Computed values

1. thermal ALD of rhodium films on Rh(111) from Rh(CH2CHCH2)(CO)2, with H2 as the second reactant, doses: 10 Pa for 2 s then 100 Pa for 10 s, with 5 s purges: a mean-field microkinetic model on optB88-vdW//rev-vdW-DF2 (worse than guessing on published processes) (remark: this model missed its lab check; the model has no sink for the precursor's carbon, so any that stays limits growth; self-limited growth) net GPC (Rh, 100 °C) 0.92 atoms/nm², net GPC (Rh, 200 °C) 4.2 atoms/nm²